crystal  case  functional  remark  decadic logarithm of the uptake rate ratio r(W(110))/r(Si3N4) at 150 °C  decadic logarithm of the uptake rate ratio r(W(110))/r(Si3N4) at 250 °C  decadic logarithm of the uptake rate ratio r(W(110))/r(Si3N4) at 350 °C
bare W(110) against amorphous Si3N4 having 4.3 NH2 and 4.3 NH sites per nm²  initial uptake of Mo(CO)6 after the inhibitor benzotriazole (100 Pa; a layer with a one-molecule gap in each cell wherever it stays), p_precursor = 10 Pa  transition-state theory on rev-vdW-DF2//r2SCAN+rVV10 (no better than guessing on published processes)  this method missed its lab check on sticking probabilities; first steps on ideal surfaces, not a film's selectivity; one patch of a glass that a learned potential made; the slab has a lower form; this approach missed its lab check on selectivity; uptake on Si3N4 may be too high; uptake on W(110) may be too high  15.0  12.9  11.4